PET-OMAD-S (machine-learned potential) predicts that ZrNbCN (P4mm) (biaxially strained by -3% in the (001) plane) has a volume per atom of 10.9 A^3/atom.

vdW-DF predicts that KNaTaNbO6 (Pmmm) (biaxially strained by -2.4% in the (100) plane) (remark: doubtful) has a hole eff. mass (directional harmonic avg.) of 1.500 m0.